Calculated properties

Within r2SCAN meta-GGA, Zn diffusion in bulk fcc Cu (remark: this method missed its lab check) is found to have a Q<sub>d</sub>, including any defect formation of 1.91 eV.
the aqueous oxidation of the Si-As bond of Si(OH)3-AsH2 (a cluster model of arsenic-doped silicon) by HO2⁻ (3 further explicit waters, etchant at 1 mol/L, multistep oxidation) was studied in r2SCAN-D4/SMD//B3LYP-D4 (remark: this method missed its lab check; the change with temperature is unreliable), where its log₁₀(k<sub>TST</sub>/s⁻¹) per bond (80 °C, [etchant] = 1 M) equals 7.3.
Ti substituting for Hf adjacent to C substituting for O in hafnium oxide in Pca2<sub>1</sub>, No. 29 (charge -2, at a 4-fold site of O, C1 symmetry, local vibrational mode: the only one, mainly a stretch of Ti-C) was studied in r2SCAN meta-GGA, where its fraction of the mode's kinetic energy localized on the defect's C atom equals 0.81, its kinetic energy distribution (KED) fraction for one titanium atom 1.86 Å from the defect's carbon equals 0.07 and its modal KE fraction (O neighbour, 2.66 Å from defect C) equals 0.02.
Within HISS, a single vacancy in diamond cubic silicon in Fd-3m, No. 227 (net spin 0 μB at charge 0 and 1 μB at charge -1) (remark: the spin is unsure) is found to have a mass-weighted displacement ΔQ between charge states 0 and -1 of 3.05 amu^½ Å and a max. atomic displacement, 0/-1 of 0.24 Å.